Q: What does HSE06+D3 give for La2SiBr2 (space group R-3m)?
A: The calculated minimum direct energy gap is 0.838 eV and the hole effective mass (harmonic mean over directions) is 0.788 m0.

Q: What does rVV10 give for triclinic C₆Al₂Cl₁₀N₂S₄ (space group P-1, triclinic) (-2% [001] uniaxial strain)?
A: The calculated minimum direct energy gap is 0.724 eV.